Calculated properties

r2SCAN predicts that the CoPt4 (10-11) surface (R-3m) (film thickness 7.1 Å) has a specific surface energy of 2.01 J m⁻².

HSE12s predicts that the scheelite yttrium niobate (1 0 1) surface (film thickness 9.3 Å) has an electron affinity (EA) of 1.29 eV.

HSE06 predicts that the Nb8Sn (1 0 0) surface (I4/mmm) (film thickness 9.8 Å) (remark: doubtful: it includes the strain energy of another functional's geometry) has a specific surface energy of 2.69 J m⁻².

N12-SX predicts that V_{P}^× in a sheet of AuPS2 (calculated in a cell of 32 atoms) has a calculated width of the largest electronic gap close to EF of 1.252 eV, a calculated HOMO-LUMO gap of 0.786 eV, a total spin magnetic moment of the cell of 1 μB and a largest local magnetic moment (spin contribution) of 0.278 μB.